First-principles data

r²SCAN+rVV10 run on a free-standing (101) film of 8 cation layers cut from polar orthorhombic (Pca21) HfO2, polar axis c, bare (remark: not checked against measurements; it may have no barrier to the lower form; only metastable) finished: effective coordination number (ECN) in cation layer 7, counting from the positively polarised face = 6.1, effective coordination number (ECN) in cation layer 8, counting from the positively polarised face = 4.9
r²SCAN+rVV10 run on otherwise H-covered 4H-SiC(000-1), reaction SiH2Cl2(g) → SiHCl2* + H* (dissociative adsorption) at two neighbouring top atoms (bare C and bare C), 0.98 nm² cell (remark: this method missed its lab check on barriers; a spin crossing wasn't calculated) finished: transition-state energy relative to the adsorbed state = 0.16 eV, apparent barrier referenced to separated reactants = -0.22 eV, Ea,rev = 4.24 eV, effective energy barrier (largest climb from any state to any later state on the path) = 0.16 eV
ωB97X-D3(BJ) run on gaseous AsHF2⁻, doublet, anion of: difluoroarsine finished: zero-point energy correction = 0.265 eV
scalar-relativistic r²SCAN run on isolated system of one neutral carbon atom and one neutral nickel atom, lowest electronic state found, head-on collision, by centre-of-mass energy (remark: not checked against measurements) finished: closest-approach distance at 1 eV = 1.210 Å, closest-approach distance at 3 eV = 1.160 Å, closest-approach distance at 10 eV = 1.045 Å, closest-approach distance at 30 eV = 0.885 Å, closest-approach distance at 100 eV = 0.690 Å, closest-approach distance at 300 eV = 0.524 Å